DFT results

| Crystal | Space group | System | Theory | Remark | Result |
|---|---|---|---|---|---|
| ZrNb$_2$C | P6$_3$/mmc | - | PBEsol | - | density of states within about 0.2 eV of the Fermi level 1.052 states/eV per atom |
| CuAu-ordered GaAs$_{0.5}$Sb$_{0.5}$ | - | - | PBE | - | volume 26.7 Å³/atom |
| Pb$_6$S$_5$Se | P$\bar{3}$m1 | - | MACE-MPA-0 (machine-learned potential) | without LO-TO splitting | top optical phonon 260 cm-1 |
| ZnCa$_3$F$_8$ | Cmmm | (100) biaxial strain, ε = -3.6% | PBEsol | doubtful | hole mass (harmonic mean over directions) 4.372 m_e |
| GaIn$_6$SbAs$_6$ | R3m | under 1 GPa | r2SCAN | - | change in volume -1.683 % |
| ordered Mg$_{0.25}$Zn$_{0.75}$O | P3m1 | - | PBEsol | - | mean electron mass 0.20 m_e |
| ZnCdSSe | P3m1 | - | PBE | without LO-TO splitting | top optical phonon 264 cm-1 |
| PbSiP$_2$ | R3m | under 1 GPa | PET-OMAD-S+D3(BJ) (machine-learned potential) | - | lowest optical phonon at the zone centre (negative if imaginary) 43.69 cm⁻¹ |
| MnFePdNi5 | P4/mmm | +1.6% biaxial strain in the (100) plane, other dimensions held | PBEsol | - | mean distance to the nearest neighbour 2.485 Å; shortest distance from Mn to its first shell of neighbours 2.552 Å; longest distance from Mn to its first shell of neighbours 2.635 Å |
| TaGeSi | Fdd2 | uniaxially strained by +1.5% along [100], zero transverse strain | PBEsol | - | density of states within about 0.2 eV of the Fermi level 0.357 states/eV per atom; energy relative to the unstrained cell 3.686 meV/atom; uniaxial stress, positive in tension 5.114 GPa |
| Al$_3$AsSb$_2$ | P3m1 | - | r²SCAN+D3(BJ)-ATM | - | bulk modulus 62 GPa |
| L12 TaRh3 | Pm-3m | - | PET-MAD-S 1.6 (machine-learned potential) | without LO-TO splitting | top optical phonon 217 cm-1 |